DFT results

Formula	System	Method	Remark	Result
In-Zn-O in the amorphous phase (In:Zn at. ratio 1:3)	O atom (bonded to 2 In and 2 Zn; 3.74 Å from the defect) at an O vacancy holding one H (charge +1; as H on metal; the missing O was bonded to 2 In and 2 Zn; nearest metals Zn at 1.8 Å, Zn at 2.3 Å, In at 2.5 Å, In at 2.6 Å and Zn at 2.8 Å)	LAK on r2SCAN geometries	such values missed their lab check; a learned potential made the glass	nuclear quadrupole coupling constant C_Q of ¹⁷O -1.58 MHz
AlBrCl2(a) → AlBrCl(a) + Cl(a) on the Al-terminated (110) face of Al3Ti	-	rev-vdW-DF2	this method puts whole depositions too far uphill	energy change of the surface reaction, each species adsorbed on its own 0.17 eV
amorphous mixed oxide of indium, gallium and zinc in the atomic proportions 1:1:2	O atom (bonded to 1 In, 1 Ga and 2 Zn; 3.41 Å from the defect) at interstitial H (charge -1; as a hydroxyl; nearest metals Zn at 2.5 Å, Zn at 2.5 Å, Zn at 2.6 Å, Ga at 2.7 Å and In at 2.8 Å)	DFT-r2SCAN	such values missed their lab check; a learned potential made the glass; metals trap two of the electrons, and in HSE06 such forms are almost never as stable as charge +1; includes a lasting rearrangement of the glass	nuclear quadrupole coupling constant C_Q of ¹⁷O 3.81 MHz; asymmetry ηQ of the quadrupole coupling tensor 0.56
second transition state in the aqueous cleavage of the Si-O bond of Si(OSiH3)2(SiH3)-OSiH3 (a cluster model of silicon's native oxide) by HF	3 further explicit waters, etchant at 1 mol/L, associative path; at this point: Si-O breaks and H transfer	B3LYP-D4/C-PCM	-	Si–O distance to the leaving group 1.887 Å; unsigned wavenumber of the imaginary mode 339 cm^-1
MgCl2(10-14) facet	reaction Mg(NH2)* + Cl* → Mg vacancy + MgCl(NH2)(g) at a top Mg atom (originally bonded to 5 Cl), A = 1.56 nm² per surface cell	ωB97M-V//r2SCAN+rVV10	not checked against measurements	energy to desorb the etch product 3.89 eV
amorphous SiO2 with 4.1×10¹⁴ OH/cm²	reaction O-[C3H9Si]* + Si2Cl6 → O-Si(SiCl3)Cl2* + [C3H9Si]Cl at a full inhibitor layer of (dimethylamino)trimethylsilane (bound by SiMe3(NMe2) + H* → SiC3H9* + C2H7N; 2.8 per nm²), in-plane cell area 1.45 nm², pressure of the gas 10 Pa	transition-state theory on optB88-vdW//r2SCAN+rVV10	not checked against measurements; an unconfirmed saddle; one patch of a glass that a learned potential made; the slab has a lower form; with estimated vibrations	log10(net TOF / s⁻¹) at 250 °C, without competing reactions -15.3; log10(net TOF / s⁻¹) at 400 °C, without competing reactions -12.3; log10(net TOF / s⁻¹) at 550 °C, without competing reactions -10.3
Mg-doped wurtzite ZnO with Mg on 33.3% of cation sites	(0001) layer under equibiaxial strain of +2%, one Zn32Mg16O48 special quasi-random cell, domain-wall-free polarity inversion through the h-BN-like layered structure	DFT-r2SCAN	the same calculation in r2SCAN+rVV10 missed its lab check; real films switch at far lower fields	ideal coercive field from the steepest point of the switching energy profile, forward 14.5 MV/cm; intrinsic coercive field from the maximum slope of the switching path, backward 14.5 MV/cm
gas-phase protolysis Ru(CH3)Cp(CO)2 + CH3OH → Ru(CH3O)Cp(CO)2 + CH4	-	transition-state theory with Eckart tunneling on ωB97M-V//ωB97X-D3(BJ)	this method missed its lab check on rates	log10 of the bimolecular rate constant in cm³/(molecule·s) at 100 °C (high-pressure limit) -43.6; log10 of the bimolecular rate constant in cm³/(molecule·s) at 200 °C (high-pressure limit) -37.5; log10 of the bimolecular rate constant in cm³/(molecule·s) at 300 °C (high-pressure limit) -33.4; log10 of the bimolecular rate constant in cm³/(molecule·s) at 400 °C (high-pressure limit) -30.5
Cl atom loss from gaseous WClBr3 to form WBr3	-	r2SCAN-D4//ωB97X-D3(BJ)	not checked against measurements	BDE at 0 K 4.08 eV
lone S adatom on free-standing phosphorene-like (puckered) monolayer SnS	-	rev-vdW-DF2	not checked against measurements	formation energy of the neutral defect relative to α-S 0.50 eV; energy of formation when neutral, tin-rich environment 1.34 eV; energy of formation when neutral, sulfur-rich environment 0.50 eV
bare RuAl(110)	surface Ru atom (bonded to 6 Al and 4 Ru, and to 2 C of the adsorbate; 0.2 Å above the adsorbate-free surface's top heavy atom) beside intact adsorbed Mo(CO)6, coverage 1.00 per nm²	r2SCAN+rVV10	at best metastable, as a reacted form is lower	length of the shortest ruthenium–aluminum bond 2.58 Å; maximum Ru–Al bond length 2.77 Å; d_min(Ru–Ru) 2.93 Å; Ru-Ru bond length (max) 3.12 Å; minimum substrate–adsorbate bond length d(Ru–C) 2.01 Å; Ru-C bond length to adsorbate (max) 2.39 Å
N vacancy close to the SiO2/GaN interface for the two polar orientations of GaN	d = 3.9 Å from interface 1 into GaN, (0001) Ga-face of GaN abutting SiO2, NN: 4 Ga	DFT-HSE06	one site in one model; this method missed its lab check; includes rebonding	vertical trap level above EV of GaN, charge state 0 → -1 3.77 eV; reorganization energy in the final charge state, q = 0 → -1 0.82 eV; vertical trap level above EV of GaN, charge state -1 → 0 2.13 eV; reorganization energy in the final charge state, q = -1 → 0 0.81 eV; 1D configuration coordinate offset ΔQ, charge states 0/-1 7.1 amu^½ Å